First-principles data

GGA-PBE predicts that hexagonal lanthanum trichloride (biaxially strained by +2.4% in the (0001) plane) has a lowest optical phonon frequency at Γ (imaginary shown as negative) of 76.26 1/cm, an orientationally averaged electronic relative permittivity ε_r,∞ of 3.654, a static refractive index n(0) averaged over directions of 1.911 and an extraordinary minus ordinary refractive index of 0.107. When unstrained LaCl3 (hexagonal, P63/m) is measured, the electronic permittivity is 3.71 (single crystal, along c, IR reststrahlen reflection fit) and the refractive index is 1.9.
WC predicts that orthorhombic CsO (caesium peroxide) (space group #71) (uniaxial ε_[001] = +3%, ε_⊥ = 0) has a directionally averaged hole effective mass (harmonic mean) of 1.589 mₑ.
r²SCAN predicts that MgCu2-type Al₂Sr has a density of states within about 0.2 eV of the Fermi energy of 0.471 states/eV per atom.
r²SCAN gives TaGe2Sb (space group R3m) (+3% biaxial strain in the (0001) plane) a strain component in the direction normal to (0001) of -1.584 %.
r2SCAN+rVV10 predicts that monoclinic hafnium niobium nitride (HfNbN₂) (space group #12) (C2/m atomic arrangement) has a density of states within about 0.4 eV of the Fermi energy of 0.331 states/eV per atom.
optB88-vdW gives monoclinic Ge₂Sb₂Se₅ (space group #8) (under biaxial strain of +1.6% in the (010) plane, other dimensions fixed) a calculated minimum vertical band gap of 0.318 eV.
LDA (VWN) predicts that cubic Ag (metallic silver) (space group #229) has a Fermi velocity averaged over the Fermi surface of 13.77 10⁵ m/s.
optB88-vdW predicts that GaAl2BN4 (space group Cm) (remark: doubtful) has a directionally averaged hole effective mass (harmonic mean) of 0.834 mₑ.
GGA-PBEsol predicts that tetragonal Li₄NH (lithium nitride hydride) (space group #88) (biaxially strained by -1% in the (100) plane) has a lowest optical phonon frequency at Γ (imaginary shown as negative) of 161.9 1/cm, an orientationally averaged electronic relative permittivity ε_r,∞ of 5.348 and a static refractive index n(0) averaged over directions of 2.312.
rev-vdW-DF2 gives trigonal MoS₃SeTa (space group #156) (biaxially strained by +1% in the (0001) plane) a density of states within about 0.2 eV of the Fermi energy of 0.425 states/eV per atom, an elastic strain energy of 3.023 meV atom⁻¹ and a mean biaxial stress (tension positive) of 2.402 GPa.
GGA-PBEsol gives C15 YIr2 (space group Fd-3m) (-1% biaxial strain in the (001) plane) a theoretical density of 15.09 g/cm³, an average nearest-neighbor distance of 2.776 Å, a shortest Ir–neighbor distance in the first coordination shell of 2.623 Å, a longest center-to-vertex distance in the Ir coordination polyhedron of 2.650 Å and a strain component in the direction normal to (001) of 1.076 %.
rVV10 gives orthorhombic Pb₂FeTaO₆ (lead ferrotantalate) (space group #25) (remark: not the ground state) a formation energy per atom of -1.95 eV/atom.